crystal & symmetry & case & method & remark & result \\
\hline
indium aluminum arsenide (In$_{2}$AlAs$_{3}$) & Cmc2$_{1}$ & (110)-oriented surface, thickness t = 12.4 Å & HSE06 & - & average distance from each atom to its closest neighbor 2.504 Å; slab thickness between the outermost nuclei 11.95 Å; minimum distance between any two atoms 2.405 Å \\
rhodium nickel germanide (Rh$_{4}$Ni$_{3}$Ge) & I4/mmm & (100)-oriented surface, thickness t = 7.6 Å & HSE06 & doubtful & workfunction 4.74 eV \\
Ba2SnBi2 & P4/mbm & (100) surface, 12.6 Å film & HSE06 & doubtful & workfunction 2.89 eV \\
scandium vanadium oxide (Sc$_{2}$V$_{3}$O$_{8}$) & C2/m & - & r2SCAN+rVV10 & doubtful: it includes the strain energy of another functional's geometry & formation energy per atom -3.17 eV per atom \\
Ir-Al compound Ir$_{7}$Al & Fm$\bar{3}$m & Zn$_{Al}$, 1-in-4 replacement & LDA & doubtful: it includes the strain energy of another functional's geometry & substitution energy E$_{sub}$ 1.55 eV \\
TaNbMoP3 & P3m1 & Hf substituting for Ta, 1 in 4 & TASK & - & density of states within about 0.4 eV of the Fermi energy 0.311 states/eV per atom \\
ordered GaTe$_{0.5}$Se$_{0.5}$ & P6$_{3}$mc & isolated sheet, 2 monolayers & HSE06+D3 & doubtful & ionization potential (IP) 5.96 eV \\
Ru-Cu-Al compound RuCu$_{8}$Al$_{3}$ & P3m1 & neutral Al$_{Cu}$ (site 2 of 8), 36-atom cell, μ$_{i}$ = μ$_{i}$(pure element) & BEEF-vdW & doubtful: it includes the strain energy of another functional's geometry & defect formation enthalpy ΔH$_{f}$ -0.36 eV \\